{"formula": "the aqueous conversion of [Fe(C3H3O4)(H2O)5]⁺ (octahedral, quintet, ligand bound by 1 carboxyl O, protonated at carboxyl O) to [Fe(C3H3O4)(H2O)4]⁺ (octahedral, quintet, ligand bound by 2 carboxyl O, protonated at carboxyl O)", "case": "balanced by liquid water; ligand, in any protonation state: malonate", "xc": "r2SCAN-D4/SMD//B3LYP-D4 with no outer waters", "remark": "not checked against measurements", "standard Gibbs energy change at 25 °C [kJ mol⁻¹]": -3.5}
{"formula": "the aqueous conversion of [Fe(CH2N5)2(H2O)4] (octahedral, quintet, ligand bound by 2 ring N) to [Fe(CH2N5)(CH3N5)(OH)(H2O)3] (octahedral, quintet, ligand bound by 2 ring N, protonated at ring N)", "case": "balanced by liquid water; ligand, in any protonation state: 5-aminotetrazolate", "xc": "ωB97M-V/SMD//B3LYP-D4 with 12 explicit outer waters and a learned potential's vibrations", "remark": "not checked against measurements; unsure by about 10 kJ/mol", "standard Gibbs energy change at 25 °C [kJ mol⁻¹]": 10.0}
{"formula": "aqueous conversion of [Fe(C10H12N2O8)(OH)]²⁻ (distorted pentagonal bipyramidal, sextet, ligand bound by 2 amine N and 4 carboxyl O) to [Fe(C10H12N2O8)(OH)]²⁻ (octahedral, sextet, ligand bound by 2 amine N and 3 carboxyl O)", "case": "ligand, in any protonation state: ethylenediaminetetraacetate", "xc": "ωB97M-V/SMD//B3LYP-D4 with no outer waters", "remark": "not checked against measurements", "standard Gibbs energy change at 25 °C [kJ mol⁻¹]": -6.6}
{"formula": "aqueous conversion of [Cu(C2H4NO2)(H2O)] (distorted T-shaped, singlet, ligand bound by 1 O on N and 1 carbonyl O, protonated at amide N) to [Cu(C2H4NO2)(H2O)] (linear, singlet, ligand bound by 1 amide N, protonated at O on N)", "case": "ligand, in any protonation state: acetohydroxamate", "xc": "LC-ωPBE-D3(BJ)/SMD//B3LYP-D4 with no outer waters", "remark": "not checked against measurements", "standard Gibbs energy change at 25 °C [kJ mol⁻¹]": -2.3}
{"formula": "the aqueous conversion of [In(C2HO4)(H2O)5]²⁺ (octahedral, singlet, ligand bound by 1 carboxyl O, protonated at carboxyl O) to [In(C2HO4)(H2O)4]²⁺ (octahedral, singlet, ligand bound by 2 carboxyl O, protonated at carboxyl O)", "case": "balanced by liquid water; ligand, in any protonation state: oxalate", "xc": "r2SCAN-D4/SMD//B3LYP-D4 with no outer waters", "remark": "not checked against measurements", "standard Gibbs energy change at 25 °C [kJ mol⁻¹]": 3.4}
{"formula": "aqueous conversion of [Fe(C6H5O7)(OH)(H2O)2]²⁻ (octahedral, quintet, ligand bound by 1 alcohol OH and 2 carboxyl O, protonated at coordinated alcohol O) to [Fe(C6H5O7)(OH)(H2O)3]²⁻ (octahedral, quintet, ligand bound by 1 alcohol OH and 1 carboxyl O, protonated at coordinated alcohol O)", "case": "balanced by liquid water; ligand, in any protonation state: citrate", "xc": "r2SCAN-D4/SMD//B3LYP-D4 with no outer waters", "remark": "not checked against measurements", "standard Gibbs energy change at 25 °C [kJ mol⁻¹]": 26.1}
{"formula": "the aqueous conversion of [Hf(C4H5NO4)(OH)2(H2O)3] (dodecahedral, singlet, ligand bound by 1 amine N and 2 carboxyl O) to [Hf(C4H5NO4)(OH)2(H2O)2] (pentagonal bipyramidal, singlet, ligand bound by 1 amine N and 2 carboxyl O)", "case": "balanced by liquid water; ligand, in any protonation state: iminodiacetate", "xc": "LC-ωPBE-D3(BJ)/SMD//B3LYP-D4 with no outer waters", "remark": "not checked against measurements", "standard Gibbs energy change at 25 °C [kJ mol⁻¹]": -27.2}
{"formula": "aqueous conversion of [Sn(C2O4)2(H2O)2] (octahedral, singlet, ligand bound by 4 carboxyl O) to [Sn(C2HO4)(C2O4)(OH)(H2O)2] (octahedral, singlet, ligand bound by 3 carboxyl O, protonated at carboxyl O)", "case": "balanced by liquid water; ligand, in any protonation state: oxalate", "xc": "LC-ωPBE-D3(BJ)/SMD//B3LYP-D4 with no outer waters", "remark": "not checked against measurements", "standard Gibbs energy change at 25 °C [kJ mol⁻¹]": 11.9}
{"formula": "aqueous conversion of [Fe(H3SiO4)2(H2O)4] (octahedral, quintet, ligand bound by 2 O, protonated at O ×6) to [Fe(H3SiO4)2(H2O)2] (tetrahedral, quintet, ligand bound by 2 O, protonated at O ×6)", "case": "balanced by liquid water; ligand, in any protonation state: silicate", "xc": "PBE0-D3(BJ)/SMD//B3LYP-D4 with no outer waters", "remark": "not checked against measurements", "standard Gibbs energy change at 25 °C [kJ mol⁻¹]": -13.2}
{"formula": "the aqueous conversion of [Ti(C10H14N2O8)(H2O)2]²⁺ (dodecahedral, singlet, ligand bound by 2 amine N and 4 carboxyl O, protonated at carboxyl O ×2) to [TiO(C10H16N2O8)]²⁺ (capped trigonal prismatic, singlet, ligand bound by 2 amine N and 4 carboxyl O, protonated at carboxyl O ×4)", "case": "balanced by liquid water; ligand, in any protonation state: ethylenediaminetetraacetate", "xc": "ωB97M-V/SMD//B3LYP-D4 with no outer waters", "remark": "not checked against measurements", "standard Gibbs energy change at 25 °C [kJ mol⁻¹]": 2.9}
{"formula": "the aqueous conversion of [Bi(C2H7NO)(OH)(H2O)3]²⁺ (pentagonal pyramidal, singlet, ligand bound by 1 alcohol OH and 1 amine N, protonated at coordinated alcohol O) to [Bi(C2H6NO)(H2O)5]²⁺ (pentagonal bipyramidal, singlet, ligand bound by 1 alcohol O and 1 amine N)", "case": "balanced by liquid water; ligand, in any protonation state: ethanolamine", "xc": "PBE0-D3(BJ)/SMD//B3LYP-D4 with no outer waters", "remark": "not checked against measurements", "standard Gibbs energy change at 25 °C [kJ mol⁻¹]": 7.2}
{"formula": "aqueous conversion of [Cd(C2H8N2)2(H2O)2]²⁺ (distorted octahedral, singlet, ligand bound by 4 amine N) to [Cd(C2H8N2)2]²⁺ (tetrahedral, singlet, ligand bound by 4 amine N)", "case": "balanced by liquid water; ligand, in any protonation state: ethylenediamine", "xc": "PBE0-D3(BJ)/SMD//B3LYP-D4 with no outer waters", "remark": "not checked against measurements", "standard Gibbs energy change at 25 °C [kJ mol⁻¹]": -4.0}
{"formula": "aqueous conversion of [VO(C2H4NO2)(H2O)3]⁺ (distorted octahedral, doublet, ligand bound by 1 amine N and 1 carboxyl O) to [VO(C2H5NO2)(OH)(H2O)3]⁺ (octahedral, doublet, ligand bound by 1 carboxyl O, protonated at amine N)", "case": "balanced by liquid water; ligand, in any protonation state: glycinate", "xc": "ωB97M-V/SMD//B3LYP-D4 with no outer waters", "remark": "not checked against measurements", "standard Gibbs energy change at 25 °C [kJ mol⁻¹]": 23.4}
{"formula": "aqueous conversion of [Bi(C6H4O7)(H2O)3]⁻ (distorted pentagonal pyramidal, singlet, ligand bound by 1 alcohol O and 2 carboxyl O) to [Bi(C6H4O7)(H2O)4]⁻ (pentagonal bipyramidal, singlet, ligand bound by 1 alcohol O and 2 carboxyl O)", "case": "balanced by liquid water; ligand, in any protonation state: citrate", "xc": "PBE0-D3(BJ)/SMD//B3LYP-D4 with no outer waters", "remark": "not checked against measurements", "standard Gibbs energy change at 25 °C [kJ mol⁻¹]": 10.0}
{"formula": "aqueous conversion of [Ga(C6H15NO3)(H2O)5]³⁺ (octahedral, singlet, ligand bound by 1 alcohol O, protonated at alcohol O ×2 and amine N) to [Ga(C6H16NO3)(OH)(H2O)4]³⁺ (octahedral, singlet, ligand bound by 1 alcohol OH, protonated at alcohol O ×2, amine N and coordinated alcohol O)", "case": "balanced by liquid water; ligand, in any protonation state: triethanolamine", "xc": "ωB97M-V/SMD//B3LYP-D4 with 12 explicit outer waters and a learned potential's vibrations", "remark": "not checked against measurements; unsure by about 10 kJ/mol", "standard Gibbs energy change at 25 °C [kJ mol⁻¹]": 25.0}
{"formula": "aqueous conversion of [Ni(C3H4N2)3(H2O)3]²⁺ (octahedral, triplet, ligand bound by 3 ring N, protonated at ring N ×3) to [Ni(C3H4N2)3(H2O)2]²⁺ (square pyramidal, triplet, ligand bound by 3 ring N, protonated at ring N ×3)", "case": "balanced by liquid water; ligand, in any protonation state: imidazole", "xc": "r2SCAN-D4/SMD//B3LYP-D4 with no outer waters", "remark": "not checked against measurements", "standard Gibbs energy change at 25 °C [kJ mol⁻¹]": 16.5}
{"formula": "aqueous conversion of [RuO2(C2O4)(H2O)] (trigonal bipyramidal, triplet, ligand bound by 2 carboxyl O) to [RuO(C2O4)(OH)2(H2O)] (octahedral, singlet, ligand bound by 2 carboxyl O)", "case": "balanced by liquid water; ligand, in any protonation state: oxalate", "xc": "r2SCAN-D4/SMD//B3LYP-D4 with no outer waters", "remark": "not checked against measurements", "standard Gibbs energy change at 25 °C [kJ mol⁻¹]": -5.7}
{"formula": "aqueous conversion of [Sr(C3H2O4)(H2O)7] (square antiprismatic, singlet, ligand bound by 1 carboxyl O) to [Sr(C3H2O4)(H2O)6] (capped trigonal prismatic, singlet, ligand bound by 1 carboxyl O)", "case": "balanced by liquid water; ligand, in any protonation state: malonate", "xc": "ωB97M-V/SMD//B3LYP-D4 with no outer waters", "remark": "not checked against measurements", "standard Gibbs energy change at 25 °C [kJ mol⁻¹]": 4.6}
{"formula": "aqueous conversion of [Pd(C5H7O2)(OH)(H2O)] (square planar, singlet, ligand bound by 2 carbonyl O) to [Pd(C5H7O2)(OH)(H2O)2] (square planar, singlet, ligand bound by 1 C)", "case": "balanced by liquid water; ligand, in any protonation state: acetylacetonate", "xc": "r2SCAN-D4/SMD//B3LYP-D4 with no outer waters", "remark": "not checked against measurements", "standard Gibbs energy change at 25 °C [kJ mol⁻¹]": 39.0}
{"formula": "the aqueous conversion of [Cr(C2H7O7P2)(H2O)5]²⁺ (octahedral, quartet, ligand bound by 1 phosphoryl O, protonated at alcohol O and phosphoryl O ×3) to [Cr(C2H7O7P2)(H2O)4]²⁺ (octahedral, quartet, ligand bound by 2 phosphoryl O, protonated at alcohol O and phosphoryl O ×3)", "case": "balanced by liquid water; ligand, in any protonation state: 1-hydroxyethane-1,1-diphosphonate", "xc": "ωB97M-V/SMD//B3LYP-D4 with 12 explicit outer waters and a learned potential's vibrations", "remark": "not checked against measurements; unsure by about 10 kJ/mol", "standard Gibbs energy change at 25 °C [kJ mol⁻¹]": 6.0}
{"formula": "aqueous conversion of [Mn(C6H4O2)(OH)(H2O)2]⁻ (distorted trigonal bipyramidal, sextet, ligand bound by 2 phenolic O) to [Mn(C6H5O2)(OH)2(H2O)]⁻ (tetrahedral, sextet, ligand bound by 1 phenolic O, protonated at phenolic O)", "case": "balanced by liquid water; ligand, in any protonation state: catecholate", "xc": "LC-ωPBE-D3(BJ)/SMD//B3LYP-D4 with no outer waters", "remark": "not checked against measurements", "standard Gibbs energy change at 25 °C [kJ mol⁻¹]": 19.7}
{"formula": "aqueous conversion of [MoO(H3SiO4)(OH)2(H2O)2] (octahedral, doublet, ligand bound by 1 O, protonated at O ×3) to [MoO(H3SiO4)(OH)2(H2O)] (trigonal bipyramidal, doublet, ligand bound by 1 O, protonated at O ×3)", "case": "balanced by liquid water; ligand, in any protonation state: silicate", "xc": "ωB97M-V/SMD//B3LYP-D4 with 12 explicit outer waters and a learned potential's vibrations", "remark": "not checked against measurements; unsure by about 10 kJ/mol", "standard Gibbs energy change at 25 °C [kJ mol⁻¹]": 8.0}
{"formula": "aqueous conversion of [Zr(C6H5O)(OH)(H2O)6]²⁺ (dodecahedral, singlet, ligand bound by 1 phenolic O) to [Zr(C6H5O)(OH)(H2O)5]²⁺ (pentagonal bipyramidal, singlet, ligand bound by 1 phenolic O)", "case": "balanced by liquid water; ligand, in any protonation state: phenolate", "xc": "r2SCAN-D4/SMD//B3LYP-D4 with no outer waters", "remark": "not checked against measurements", "standard Gibbs energy change at 25 °C [kJ mol⁻¹]": 10.8}
{"formula": "the aqueous conversion of [Cu(C9H6NO)(H2O)] (distorted T-shaped, singlet, ligand bound by 1 phenolic O and 1 ring N) to [Cu(C9H7NO)(OH)] (T-shaped, singlet, ligand bound by 1 phenolic OH and 1 ring N, protonated at coordinated phenolic O)", "case": "balanced by liquid water; ligand, in any protonation state: 8-hydroxyquinolinate", "xc": "PBE0-D3(BJ)/SMD//B3LYP-D4 with no outer waters", "remark": "not checked against measurements", "standard Gibbs energy change at 25 °C [kJ mol⁻¹]": 13.9}